Calculated properties

crystal	space group	system	theory	remark	result
antipolar orthorhombic (Pbca) Hf0.25Zr0.75O2 with Ba on 6.25% of the cation sites and compensating vacancies on 3.12% of the O sites	-	stress-free, one quasi-random Zr23Hf7Ba2O62 cell	r2SCAN+rVV10	-	mean atomic charge of Ba from Bader analysis 1.54 e; mean atomic charge of Zr from Bader analysis 2.67 e; mean atomic charge of Hf from Bader analysis 2.72 e; mean atomic charge of O from Bader analysis -1.35 e
single Cl atom adsorbed on W(100)	-	-	transition-state theory on r2SCAN+rVV10	this method missed its lab check on barriers; a lower route may have been missed; the slab's magnetism may be an artefact	jump rate per path in the next-easiest direction after the easiest at 25 °C 830000 s⁻¹; jump rate per path in the next-easiest direction after the easiest at 100 °C 2e+07 s⁻¹; jump rate per path in the next-easiest direction after the easiest at 250 °C 7.9e+08 s⁻¹; jump rate per path in the next-easiest direction after the easiest at 400 °C 6e+09 s⁻¹
grain boundary diffusion of Ar along the Σ5 (310)[001] symmetric tilt grain boundary in fcc Rh	-	-	DFT-PBEsol	the same calculation in r2SCAN missed its lab check; may depend on the cell's width	change in diffusion activation energy from bulk to boundary (direction of lowest activation energy) -0.90 eV; activation energy in the easiest direction minus the bulk value, plus the segregation energy -2.90 eV
ruthenium(0001) carrying a quarter monolayer of oxygen in hcp hollows, (2×2)	-	band of the C-H stretch of CH3 bonded to N (the lower in wavenumber of 2 such; one mode per cell) at the reacting site after the step SiMe3(NMe2) → SiMe3* + NMe2*, slab model with a cell area of 1.0 nm²	r2SCAN+rVV10	the product may have lower forms	average interatomic distance in the bonds that stretch 1.125 Å; Cartesian IFC between the bonded atoms in the bond direction 21.8 eV/Å²
amorphous indium gallium zinc oxide with an atomic ratio of In:Ga:Zn = 1:2:1	-	O atom (bonded to 1 In and 2 Ga at 1.81 to 2.35 Å), quenched sample no. 5, free of defects	DFT-r2SCAN	such values missed their lab check; a learned potential made the glass; the sign means little, as η is near 1	¹⁷O QCC (C_Q) -4.99 MHz; asymmetry parameter of the nuclear quadrupole interaction 0.90
aqueous species Sb(O2)(OH)5²⁻	-	octahedral, singlet, ligand bound by 1 O; ligand, in any protonation state: peroxide	B3LYP-D4/C-PCM with no outer waters	-	highest harmonic vibrational frequency 3786 1/cm
amorphous InGaZnO4 of low density (4.75 g/cm³)	-	O atom (bonded to 2 In and 1 Ga; 3.16 Å from the defect) at interstitial H (charge -1; as a hydroxyl; nearest metals Zn at 2.6 Å, Zn at 2.7 Å, In at 3.0 Å, Ga at 3.5 Å and In at 3.8 Å)	DFT-r2SCAN	not checked against measurements; a learned potential made the glass; the structure isn't a minimum in HSE06; metals trap two of the electrons, and in HSE06 such forms are almost never as stable as charge +1; includes a lasting rearrangement of the glass; without the cell's charged background, about 0.2 eV higher per unit of positive charge; with the core hole its sign may differ	initial-state ΔBE(O 1s) vs. the O mean in the defect-free film 0.02 eV; change in the atom's initial-state O 1s binding energy on introducing the defect -0.10 eV
HfO2:(Ba,Nb) in the polar Pca2₁ phase, on 6.25% and 12.5% of cation sites respectively	-	no applied stress, random alloy modelled by one Hf26Nb4Ba2O64 SQS, single-domain, axis convention: 1 the longest axis, 3 parallel to P on the fluorite-referenced branch	DFT (LDA)	not checked against measurements	C11 366 GPa; C22 360 GPa; C33 349 GPa; C23 130 GPa; C13 119 GPa; C12 151 GPa
gaseous GaCl2(PH3)	-	name: dichloro(phosphine)gallium	G0W0@ωB97X-D3(BJ)//ωB97X-D3(BJ)	not checked against measurements	BE of occupied level 1 (levels counted from the highest, degeneracies grouped) 8.1 eV; BE of occupied level 2 (levels counted from the highest, degeneracies grouped) 10.9 eV; BE of occupied level 3 (levels counted from the highest, degeneracies grouped) 11.2 eV; BE of occupied level 4 (levels counted from the highest, degeneracies grouped) 11.4 eV; BE of occupied level 5 (levels counted from the highest, degeneracies grouped) 11.7 eV; BE of occupied level 6 (levels counted from the highest, degeneracies grouped) 12.0 eV
acetylacetone (enol) adsorbed on bare tetragonal SrTiO3(001), TiO2-ended	-	coverage 0.83 per nm², reacted: split into C5H7O2 (on Ti) and H (on O), 1 O-H bond opened	HSE06-D3//r2SCAN+rVV10	the real surface's reconstruction is left out; other products may be lower	energy of reactive adsorption from the gas phase, negative for exothermic adsorption -2.57 eV
β-Si3N4	-	point defect P_i, charge state +2, 1 unpaired electron, free-carrier scattering neglected, defect concentration 1 × 10²⁰ cm⁻³	HSE06 (partly with r2SCAN force constants) + T-matrix and Boltzmann transport	the same calculation in r2SCAN missed its lab check on dopants that give free carriers; the defect's scattering is probably a little low; leaves out scattering by the defect's spin or reorientation; this method makes the pure crystal's conductivity far too high	average phonon-defect relaxation rate 1/τ at 2 THz, force-constant change only 1.0 ns⁻¹; average phonon-defect relaxation rate 1/τ at 3 THz, force-constant change only 17 ns⁻¹; average phonon-defect relaxation rate 1/τ at 4 THz, force-constant change only 14 ns⁻¹; average phonon-defect relaxation rate 1/τ at 6 THz, force-constant change only 49 ns⁻¹; average phonon-defect relaxation rate 1/τ at 8 THz, force-constant change only 74 ns⁻¹; average phonon-defect relaxation rate 1/τ at 12 THz, force-constant change only 110 ns⁻¹
β-Ga2O3	No. 12	Zn_Ga-Ca_Ga associate, most favourable atomic arrangement for each defect charge	DD-r2SCAN	the supercell may bias an open shell's anisotropy; not checked against measurements	minimum principal component of the elastic dipole tensor, charge state -1, Fermi level at the valence band maximum (positive for expansion) 15.4 eV; second-largest principal value of the elastic dipole tensor P_ij at q = -1 with the Fermi level at the valence band edge (positive sign for expansion) 18.6 eV; largest elastic dipole eigenvalue at charge -1, Fermi energy at the valence-band maximum (positive if the lattice expands) 23.4 eV
O vacancy near the interface of SiO2 on Si0.5Ge0.5(001) strained to Si	-	0.9 Å into the Si0.5Ge0.5 from interface 1, total charge 0, reaction: Si-Si + HF → Si-F + H-Si	r2SCAN + harmonic transition-state theory	one path at one site in one model; the reactants have a lower arrangement; only H's modes are counted, with one too many at the saddle; no tunnelling; not checked against measurements	factor by which the forward reaction is faster with hydrogen than with deuterium at 125 °C 1.9; factor by which the forward reaction is faster with hydrogen than with deuterium at 400 °C 1.4
the reaction Al(CH3)3F* → Al(CH3)2F* + CH3* on Al-terminated D023-ZrAl3(110)	-	-	harmonic transition-state theory on r2SCAN+rVV10//rev-vdW-DF2	the same calculation in rev-vdW-DF2 missed its lab check on barriers; no saddle was found on the path	log₁₀ of the forward rate constant k_f (s⁻¹) at 200 °C 9.9; log₁₀ of the forward rate constant k_f (s⁻¹) at 300 °C 10.5; log₁₀ of the forward rate constant k_f (s⁻¹) at 400 °C 11.0; log10 of the reverse rate constant in s⁻¹ at 300 °C, per site at unit coverages 6.1
HfZrO4	No. 7	V_O-La_Hf associate, polar orthorhombic phase, Hf and Zr in alternate (001) planes, charge -1, on the O site with 2 Hf at 2.04 to 2.13 Å and 1 Zr at 2.17 Å, atom: Hf with 6 O at 2.03 to 2.24 Å, 2.2 Å from the defect	DFT-r2SCAN	the vacancy's electrons may be shared out unevenly	QTAIM atomic charge of Hf in the ground state 2.27 e; defect-induced change in the Bader charge on hafnium -0.39 e
amorphous In-Zn-O with In:Zn = 5:1	-	O atom (bonded to 3 In; 3.16 Å from the defect) at interstitial H (charge +1; as a hydroxyl; nearest metals In at 2.6 Å, In at 2.8 Å, In at 2.9 Å, In at 2.9 Å and In at 3.1 Å)	DFT-r2SCAN	not checked against measurements; a learned potential made the glass; without the cell's charged background, about 0.2 eV higher per unit of positive charge; with the core hole its sign may differ	initial-state ΔBE(O 1s) vs. the O mean in the defect-free film -0.07 eV; change in the atom's initial-state O 1s binding energy on introducing the defect 0.42 eV